compound	space group	theory	remark	result
hexagonal Si3N4(11-20)/tetragonal AgInS2(101) stack	-	r2SCAN+rVV10	-	work of separation (WoS) 1.53 J/m2; closest atomic contact across the interface 1.78 Å; interfacial dipole energy 1.80 eV
cubic RbGeI3(100)/cubic SrS(100) interface	-	r2SCAN+rVV10 with HSE06 band edges	-	VBO (RbGeI3 − SrS) 1.99 eV; CBO (RbGeI3 − SrS) -1.06 eV
cubic SrHg(100)/rhombohedral Ba2NF(10-14) stack	-	r2SCAN+rVV10	this method failed a lab check: work of separation	work of separation (WoS) 1.04 J/m2
Pa-3 PtAs2(100) on R-3m LaCuO2(01-12)	-	r2SCAN+rVV10	-	work of separation (WoS) 0.854 J/m2; closest atomic contact across the interface 1.86 Å; interfacial dipole energy 1.71 eV
SnSe(010) [Cmcm]/cubic InP(100) stack	-	r2SCAN+rVV10	-	work of separation (WoS) 0.563 J/m2; closest atomic contact across the interface 2.81 Å; interfacial dipole energy -0.299 eV
GaSb/In0.5625Al0.4375As0.5625Sb0.4375, (001) orientation, at the in-plane lattice constant of GaSb	-	HSE06 + SOC	-	CBO (In0.5625Al0.4375As0.5625Sb0.4375 − GaSb) -0.189 eV; VBO (GaSb − In0.5625Al0.4375As0.5625Sb0.4375) 0.496 eV; computed energy gap of GaSb 0.589 eV; computed energy gap of In0.5625Al0.4375As0.5625Sb0.4375 0.896 eV
P-6m2 WC(10-10) on Pnma Mg2SiO4(100)	-	r2SCAN+rVV10	this method failed a lab check: work of separation	work of separation (WoS) 0.805 J/m2
fcc Rh(100)/orthorhombic AlGaN2(010) [wurtzite (10-10)] stack	-	r2SCAN+rVV10	this method failed a lab check: work of separation	work of separation (WoS) 3.01 J/m2
AgC2N2H2S2Cl bilayer	-	r2SCAN+rVV10	-	reversible work of separation per unit interface area 0.314 J/m2; interlayer shear stiffness 15.7 GPa/nm; interlayer distance between facing atomic planes 0.976 Å
cubic KCl(100)/cubic HfO2(111) interface	-	r2SCAN+rVV10 with HSE06 band edges	-	VBO (KCl − HfO2) -0.491 eV; CBO (KCl − HfO2) 0.670 eV
fcc Au(100)/cubic ScPtSb(100) stack	-	r2SCAN+rVV10	this method failed a lab check: work of separation	work of separation (WoS) 2.16 J/m2
cubic TiW(100) [bcc (100)]/cubic RhSi(100) stack	-	r2SCAN+rVV10	-	work of separation (WoS) 4.21 J/m2; closest atomic contact across the interface 2.45 Å; contact potential difference -0.897 eV
tetragonal Ba2HfS4(001)/rhombohedral Ga2O3(10-11) stack	-	r2SCAN+rVV10	-	work of separation (WoS) 0.918 J/m2; closest atomic contact across the interface 2.27 Å; interfacial dipole energy -2.80 eV
tetragonal MoO2(100)/D022 NbGa3(112) stack	-	r2SCAN+rVV10	-	work of separation (WoS) 1.37 J/m2; closest atomic contact across the interface 1.97 Å; contact potential difference 1.98 eV
FeZn	P4/mmm, #123	r2SCAN	-	largest site-resolved magnetic moment 2.73 μ_B; magnetization 1.17 T; magnitude of the spin polarization at the Fermi level 38 %; magnetic energy difference ΔE = E_other − E_FM (lowest-energy other order) 49 meV per magnetic atom
Fm-3m CaF2(111) on P-3m1 ZrS2(0001)	-	r2SCAN+rVV10 with HSE06 band edges	-	VBO (CaF2 − ZrS2) -2.74 eV; CBO (CaF2 − ZrS2) 5.08 eV
I-42m Cu2CdSnS4(001) on Fm-3m LiBr(100)	-	r2SCAN+rVV10	-	work of separation (WoS) 0.422 J/m2; closest atomic contact across the interface 2.71 Å; interfacial dipole energy 0.279 eV
orthorhombic SrCaGe(100)/monoclinic TiS3(10-1) interface	-	r2SCAN+rVV10 with HSE06 band edges	-	VBO (SrCaGe − TiS3) 0.462 eV; CBO (SrCaGe − TiS3) 0.232 eV
monoclinic HfZrO4(001) [ferroelectric hafnia (100)]/pyrochlore Ca2Ta2O7(100) interface	-	r2SCAN+rVV10 with HSE06 band edges	-	VBO (HfZrO4 − Ca2Ta2O7) -2.98 eV; CBO (HfZrO4 − Ca2Ta2O7) -0.970 eV
Im-3m Ta(100) on Fm-3m La(100)	-	r2SCAN+rVV10	-	work of separation (WoS) 2.43 J/m2; closest atomic contact across the interface 2.97 Å; contact potential difference 1.03 eV
PtSeS/PtS2 vdW heterojunction	-	r2SCAN+rVV10 with HSE06 band edges	this method failed a lab check: barrier for holes	VBO (PtS2 − PtSeS) -0.183 eV
RhTe2–α-In2Se3 monolayer (tetrahedral In down) interface	-	r2SCAN+rVV10	-	ideal work of separation (unrelaxed) 0.296 J/m2; interfacial spacing 3.28 Å; work function Φ of the contact 5.16 eV; vacuum level change (sheet-covered minus bare surface) 1.15 eV
trigonal SnS2(0001)/half-Heusler YPtSb(110) stack	-	r2SCAN+rVV10	-	work of separation (WoS) 0.954 J/m2; closest atomic contact across the interface 2.44 Å; interfacial dipole energy 1.49 eV
Ag(001) on TaN(10−10) (tungsten carbide structure)	-	r2SCAN+rVV10	-	interfacial cleavage energy 1.39 J/m2; metal–substrate work of adhesion W_a (not exceeding 2σ_metal) 1.39 J/m2; contact angle θ 85.6 °; interfacial separation 2.24 Å
Ti(0001) on LaOBr(001) (matlockite structure)	-	r2SCAN+rVV10 with HSE06 band edges	-	n-type SBH 1.19 eV
B2 YAg(100)/tetragonal BaSrTi2O6(110) [perovskite (100)] stack	-	r2SCAN+rVV10	this method failed a lab check: work of separation	work of separation (WoS) 3.11 J/m2
Tc3Ni on amorphous Al2O3	-	r2SCAN	a learned potential made the glass; this method failed a lab check: effective work function on HfO₂	effective work function 4.32 eV
tetragonal ZrO2(100)/monoclinic Sr2B2O5(101) interface	-	r2SCAN+rVV10 with HSE06 band edges	-	VBO (ZrO2 − Sr2B2O5) 0.484 eV; CBO (ZrO2 − Sr2B2O5) 0.00844 eV
orthorhombic Rb2ZnCl4(011)/orthorhombic Si2CN4(100) stack, lattice match 2	-	r2SCAN+rVV10	-	work of separation (WoS) 0.719 J/m2; closest atomic contact across the interface 1.91 Å; interfacial dipole energy -1.66 eV
orthorhombic Zr3N4(100)/hexagonal ZnO(10-10) stack	-	r2SCAN+rVV10	-	work of separation (WoS) 2.31 J/m2; closest atomic contact across the interface 2.00 Å; interfacial dipole energy -0.667 eV
hexagonal Mg(0001)/rhombohedral RbTbSe2(10-14) stack, lattice match 2	-	r2SCAN+rVV10	this method failed a lab check: work of separation	work of separation (WoS) 0.425 J/m2
wurtz-stannite AgCd2GaS4(100)/cubic ScPdSb(110) interface	-	r2SCAN+rVV10 with HSE06 band edges	-	VBO (AgCd2GaS4 − ScPdSb) -1.74 eV; CBO (AgCd2GaS4 − ScPdSb) 0.0821 eV